DFT results

Formula	Case	Theory	Remark	Result
amorphous In-Ga-Zn oxide (In:Ga:Zn = 2:3:1)	O atom (neighbours Ga at 1.79 Å (which has 4 O), Zn at 1.91 Å (4 O), In at 2.16 Å (4 O); 3.14 Å from the defect) at an O vacancy holding one H (charge -1; as H on metal; the missing O was bonded to 1 In and 2 Ga; nearest metals Ga at 1.8 Å, Ga at 1.8 Å, In at 2.1 Å, Ga at 3.6 Å and Ga at 3.6 Å)	LAK on r²SCAN geometries	such values missed their lab check; a learned potential made the glass; it may ionize in a larger cell; metals trap two of the electrons, and in HSE06 such forms are almost never as stable as charge +1	C_Q(¹⁷O) -3.74 MHz; quadrupolar asymmetry 0.29
reaction Rh(acac)(CO)2* + O* → Rh(CH3C(O)CHC(CH2)O)(CO)2* + OH* on Rh(111) precovered with 5.1 O per nm²	1.57 nm² cell, acac: acetylacetonate	r²SCAN+rVV10//rev-vdW-DF2	the same calculation in rev-vdW-DF2 missed its lab check on clean surfaces' barriers; the slab's lower magnetic state isn't used	activation barrier from reactants adsorbed at infinite separation 0.98 eV
splitting of CHCHC* into co-products CHC* and CH* on the (0001) face of ruthenium	-	optB88-vdW//rev-vdW-DF2	not checked against measurements	Δ_rE for separately adsorbed species -0.24 eV
elementary step CHNH* → HCN* + H* on Si-terminated MoSi2(10-11) (hexagonal phase)	-	harmonic transition-state theory on optB88-vdW//rev-vdW-DF2	the same calculation in rev-vdW-DF2 missed its lab check on barriers	lg(k_fwd/s⁻¹) at 200 °C 0.6; lg(k_fwd/s⁻¹) at 300 °C 2.8; lg(k_fwd/s⁻¹) at 400 °C 4.4; log10 k_b (s⁻¹ per site, unit coverages) at 300 °C 2.0